{"formula": "Ga vacancy with added 3 H near the interface of Si3N4 on the polar faces of Al0.25Ga0.75N", "case": "interface 1: metal-face Al0.25Ga0.75N(0001)/Si3N4, 3.2 Å into Al0.25Ga0.75N", "xc": "DFT-r2SCAN", "remark": "one site in one model; the defect moves or rebonds away from this site; not checked against measurements", "binding energy (positive if bound) relative to 3 separate atoms of interstitial H 5.8 Å into the Al0.25Ga0.75N (Fermi level at the VBM of Al0.25Ga0.75N) [eV]": 2.71}